Computed values

Task: estimate the revPBE result for AgCoAl (I4mm) (biaxial ε∥ = +3%, (001) plane).
Answer: DOS near EF (about ±0.2 eV) 0.489 states/eV per atom

Task: estimate the DFT (PBEsol) result for MgCd2ZnO4 (P3m1).
Answer: me* 0.10 mₑ

Q: What does SCAN give for Ti3NbSi2C2 (Pmmm) (at p = 16 GPa)?
A: The DOS near EF (about ±0.2 eV) is 0.360 states/eV per atom.

Task: estimate the r2SCAN meta-GGA result for Al3PAs2 (Imm2) (-1.5% axial strain along [010] at fixed cross-section).
Answer: directionally averaged hole effective mass (harmonic mean) 0.304 mₑ